Crystal & Space group & Case & Functional & Theoretical widest gap near the Fermi level [eV] & Theoretical gap between filled and empty levels [eV] \\
\hline
C5Si4Sn & P3m1 & point defect B_C (site 1 of 5), B doping level: 5% & DFT-PBE & 1.040 & 0.000 \\
GaAlN2 & P3m1 & - & rSCAN & 3.318 & 3.318 \\
AlAs6Ga6Sb & P1 & - & HSE06+D3(BJ) & 1.181 & 1.181 \\
Al2PAs & P3m1 & - & HSE06@PBE & 2.319 & 2.319 \\